Calculated properties

Rb2KAcF8 [I-4m2] by DFT (r2SCAN) → net magnetic moment μ 0.17 μB/atom